Relaxed structures from a DFT study of SrF2 (Fm-3m); fluorite-type structure, in tension along [110]

They can include metastable forms, forms that only their symmetry keeps from distorting, and reference structures, such as a clean host or a free molecule. Many lattices were held, and may come from another functional.

The crystal (SrF2), relaxed in r2SCAN with its tensile strain held at 1% and its other strains free:
{"group": "Immm", "cell": {"a": 4.078, "b": 4.134, "c": 5.775}, "sites": [["F", "4j", 0, 0.5, 0.2488], ["Sr", "2a", 0, 0, 0]]}

The crystal (SrF2), relaxed in r2SCAN with its tensile strain held at 2.5% and its other strains free:
{"group": "Immm", "cell": {"a": 4.057, "b": 4.196, "c": 5.757}, "sites": [["F", "4j", 0, 0.5, 0.2471], ["Sr", "2a", 0, 0, 0]]}

The crystal (SrF2), relaxed in r2SCAN with its tensile strain held at 5% and its other strains free:
{"group": "Immm", "cell": {"a": 4.024, "b": 4.298, "c": 5.73}, "sites": [["F", "4j", 0, 0.5, 0.2448], ["Sr", "2a", 0, 0, 0]]}

The crystal (SrF2), relaxed in r2SCAN with its tensile strain held at 7.5% and its other strains free:
{"group": "Immm", "cell": {"a": 3.993, "b": 4.4, "c": 5.708}, "sites": [["F", "4j", 0, 0.5, 0.2431], ["Sr", "2a", 0, 0, 0]]}

The crystal (SrF2), relaxed in r2SCAN with its tensile strain held at 10% and its other strains free:
{"group": "Immm", "cell": {"a": 3.965, "b": 4.503, "c": 5.692}, "sites": [["F", "4j", 0, 0.5, 0.2418], ["Sr", "2a", 0, 0, 0]]}

The crystal (SrF2), relaxed in r2SCAN with its tensile strain held at 12.5% and its other strains free:
{"group": "Immm", "cell": {"a": 3.94, "b": 4.605, "c": 5.68}, "sites": [["F", "4j", 0, 0.5, 0.241], ["Sr", "2a", 0, 0, 0]]}

The crystal (SrF2), relaxed in r2SCAN with its tensile strain held at 15% and its other strains free:
{"group": "Immm", "cell": {"a": 3.918, "b": 4.707, "c": 5.671}, "sites": [["F", "4j", 0, 0.5, 0.2406], ["Sr", "2a", 0, 0, 0]]}

The crystal (SrF2), relaxed in r2SCAN with its tensile strain held at 17.5% and its other strains free:
{"group": "Immm", "cell": {"a": 3.899, "b": 4.809, "c": 5.668}, "sites": [["F", "4j", 0, 0.5, 0.2404], ["Sr", "2a", 0, 0, 0]]}

The crystal (SrF2), relaxed in r2SCAN with its tensile strain held at 20% and its other strains free:
{"group": "Immm", "cell": {"a": 3.881, "b": 4.912, "c": 5.666}, "sites": [["F", "4j", 0, 0.5, 0.2407], ["Sr", "2a", 0, 0, 0]]}

The crystal (SrF2), relaxed in r2SCAN with its tensile strain held at 22.5% and its other strains free:
{"group": "Immm", "cell": {"a": 3.867, "b": 5.014, "c": 5.667}, "sites": [["F", "4j", 0, 0.5, 0.241], ["Sr", "2a", 0, 0, 0]]}

The crystal (SrF2), relaxed in r2SCAN with its tensile strain held at 27.5% and its other strains free:
{"group": "Immm", "cell": {"a": 3.838, "b": 5.219, "c": 5.679}, "sites": [["F", "4j", 0, 0.5, 0.2423], ["Sr", "2a", 0, 0, 0]]}

The crystal (SrF2), relaxed in r2SCAN with its tensile strain held at 30% and its other strains free:
{"group": "Immm", "cell": {"a": 3.83, "b": 5.321, "c": 5.687}, "sites": [["F", "4j", 0, 0.5, 0.2431], ["Sr", "2a", 0, 0, 0]]}

The crystal (SrF2), relaxed in r2SCAN with its tensile strain held at 32.5% and its other strains free:
{"group": "Immm", "cell": {"a": 3.82, "b": 5.423, "c": 5.699}, "sites": [["F", "4j", 0, 0.5, 0.2441], ["Sr", "2a", 0, 0, 0]]}

The crystal (SrF2), relaxed in r2SCAN with its tensile strain held at 25% and its other strains free:
{"group": "Immm", "cell": {"a": 3.852, "b": 5.116, "c": 5.671}, "sites": [["F", "4j", 0, 0.5, 0.2416], ["Sr", "2a", 0, 0, 0]]}

The crystal (SrF2), relaxed in PBEsol with its tensile strain held at 1% and its other strains free:
{"group": "Immm", "cell": {"a": 4.059, "b": 4.114, "c": 5.748}, "sites": [["F", "4j", 0, 0.5, 0.2489], ["Sr", "2a", 0, 0, 0]]}

The crystal (SrF2), relaxed in PBEsol with its tensile strain held at 2.5% and its other strains free:
{"group": "Immm", "cell": {"a": 4.037, "b": 4.175, "c": 5.73}, "sites": [["F", "4j", 0, 0.5, 0.2472], ["Sr", "2a", 0, 0, 0]]}

The crystal (SrF2), relaxed in PBEsol with its tensile strain held at 5% and its other strains free:
{"group": "Immm", "cell": {"a": 4.001, "b": 4.277, "c": 5.706}, "sites": [["F", "4j", 0, 0.5, 0.2449], ["Sr", "2a", 0, 0, 0]]}

The crystal (SrF2), relaxed in PBEsol with its tensile strain held at 7.5% and its other strains free:
{"group": "Immm", "cell": {"a": 3.97, "b": 4.379, "c": 5.683}, "sites": [["F", "4j", 0, 0.5, 0.2433], ["Sr", "2a", 0, 0, 0]]}

The crystal (SrF2), relaxed in PBEsol with its tensile strain held at 10% and its other strains free:
{"group": "Immm", "cell": {"a": 3.943, "b": 4.481, "c": 5.669}, "sites": [["F", "4j", 0, 0.5, 0.242], ["Sr", "2a", 0, 0, 0]]}

The crystal (SrF2), relaxed in PBEsol with its tensile strain held at 12.5% and its other strains free:
{"group": "Immm", "cell": {"a": 3.916, "b": 4.583, "c": 5.657}, "sites": [["F", "4j", 0, 0.5, 0.2414], ["Sr", "2a", 0, 0, 0]]}

The crystal (SrF2), relaxed in PBEsol with its tensile strain held at 15% and its other strains free:
{"group": "Immm", "cell": {"a": 3.895, "b": 4.684, "c": 5.652}, "sites": [["F", "4j", 0, 0.5, 0.2409], ["Sr", "2a", 0, 0, 0]]}

The crystal (SrF2), relaxed in PBEsol with its tensile strain held at 17.5% and its other strains free:
{"group": "Immm", "cell": {"a": 3.874, "b": 4.786, "c": 5.648}, "sites": [["F", "4j", 0, 0.5, 0.2408], ["Sr", "2a", 0, 0, 0]]}

The crystal (SrF2), relaxed in PBEsol with its tensile strain held at 20% and its other strains free:
{"group": "Immm", "cell": {"a": 3.855, "b": 4.888, "c": 5.648}, "sites": [["F", "4j", 0, 0.5, 0.2411], ["Sr", "2a", 0, 0, 0]]}

The crystal (SrF2), relaxed in PBEsol with its tensile strain held at 22.5% and its other strains free:
{"group": "Immm", "cell": {"a": 3.839, "b": 4.99, "c": 5.651}, "sites": [["F", "4j", 0, 0.5, 0.2417], ["Sr", "2a", 0, 0, 0]]}

The crystal (SrF2), relaxed in PBEsol with its tensile strain held at 27.5% and its other strains free:
{"group": "Immm", "cell": {"a": 3.813, "b": 5.194, "c": 5.666}, "sites": [["F", "4j", 0, 0.5, 0.2431], ["Sr", "2a", 0, 0, 0]]}

The crystal (SrF2), relaxed in PBEsol with its tensile strain held at 30% and its other strains free:
{"group": "Immm", "cell": {"a": 3.801, "b": 5.295, "c": 5.68}, "sites": [["F", "4j", 0, 0.5, 0.244], ["Sr", "2a", 0, 0, 0]]}

The crystal (SrF2), relaxed in PBEsol with its tensile strain held at 25% and its other strains free:
{"group": "Immm", "cell": {"a": 3.825, "b": 5.092, "c": 5.657}, "sites": [["F", "4j", 0, 0.5, 0.2423], ["Sr", "2a", 0, 0, 0]]}

The crystal (SrF2), relaxed in RPBE with its tensile strain held at 1% and its other strains free:
{"group": "Immm", "cell": {"a": 4.2, "b": 4.26, "c": 5.956}, "sites": [["F", "4j", 0, 0.5, 0.2492], ["Sr", "2a", 0, 0, 0]]}

The crystal (SrF2), relaxed in RPBE with its tensile strain held at 2.5% and its other strains free:
{"group": "Immm", "cell": {"a": 4.174, "b": 4.324, "c": 5.943}, "sites": [["F", "4j", 0, 0.5, 0.2482], ["Sr", "2a", 0, 0, 0]]}

The crystal (SrF2), relaxed in RPBE with its tensile strain held at 5% and its other strains free:
{"group": "Immm", "cell": {"a": 4.133, "b": 4.429, "c": 5.927}, "sites": [["F", "4j", 0, 0.5, 0.2469], ["Sr", "2a", 0, 0, 0]]}

The crystal (SrF2), relaxed in RPBE with its tensile strain held at 7.5% and its other strains free:
{"group": "Immm", "cell": {"a": 4.096, "b": 4.535, "c": 5.915}, "sites": [["F", "4j", 0, 0.5, 0.2462], ["Sr", "2a", 0, 0, 0]]}

The crystal (SrF2), relaxed in RPBE with its tensile strain held at 10% and its other strains free:
{"group": "Immm", "cell": {"a": 4.062, "b": 4.64, "c": 5.909}, "sites": [["F", "4j", 0, 0.5, 0.2458], ["Sr", "2a", 0, 0, 0]]}

The crystal (SrF2), relaxed in RPBE with its tensile strain held at 12.5% and its other strains free:
{"group": "Immm", "cell": {"a": 4.032, "b": 4.745, "c": 5.906}, "sites": [["F", "4j", 0, 0.5, 0.2458], ["Sr", "2a", 0, 0, 0]]}

The crystal (SrF2), relaxed in RPBE with its tensile strain held at 15% and its other strains free:
{"group": "Immm", "cell": {"a": 4.006, "b": 4.851, "c": 5.908}, "sites": [["F", "4j", 0, 0.5, 0.246], ["Sr", "2a", 0, 0, 0]]}

The crystal (SrF2), relaxed in RPBE with its tensile strain held at 17.5% and its other strains free:
{"group": "Immm", "cell": {"a": 3.983, "b": 4.956, "c": 5.914}, "sites": [["F", "4j", 0, 0.5, 0.2465], ["Sr", "2a", 0, 0, 0]]}

The crystal (SrF2), relaxed in RPBE with its tensile strain held at 20% and its other strains free:
{"group": "Immm", "cell": {"a": 3.961, "b": 5.062, "c": 5.924}, "sites": [["F", "4j", 0, 0.5, 0.2472], ["Sr", "2a", 0, 0, 0]]}

The crystal (SrF2), relaxed in RPBE with its tensile strain held at 25% and its other strains free:
{"group": "Immm", "cell": {"a": 3.925, "b": 5.273, "c": 5.951}, "sites": [["F", "4j", 0, 0.5, 0.2492], ["Sr", "2a", 0, 0, 0]]}

The crystal (SrF2), relaxed in RPBE with its tensile strain held at 27.5% and its other strains free:
{"group": "Immm", "cell": {"a": 3.91, "b": 5.378, "c": 5.969}, "sites": [["F", "4j", 0, 0.5, 0.2504], ["Sr", "2a", 0, 0, 0]]}

The crystal (SrF2), relaxed in RPBE with its tensile strain held at 30% and its other strains free:
{"group": "Immm", "cell": {"a": 3.897, "b": 5.484, "c": 5.99}, "sites": [["F", "4j", 0, 0.5, 0.2517], ["Sr", "2a", 0, 0, 0]]}

The crystal (SrF2), relaxed in RPBE with its tensile strain held at 22.5% and its other strains free:
{"group": "Immm", "cell": {"a": 3.942, "b": 5.167, "c": 5.935}, "sites": [["F", "4j", 0, 0.5, 0.2482], ["Sr", "2a", 0, 0, 0]]}
